Sr₃BiO₆ (R3̄), +1% [0001] uniaxial strain / r²SCAN / average transverse strain -0.197 %
Ni₈Zn (I4/mmm), -2% [110] uniaxial strain / GGA-PBEsol / average transverse strain 0.795 %
Pt8Al (I4/mmm), -1% uniaxial strain along [001] / r²SCAN / average transverse strain 0.423 %
Cu₅Zn₂Ga (I4/mmm), +1.2% [110] uniaxial strain / r²SCAN / average transverse strain -0.602 %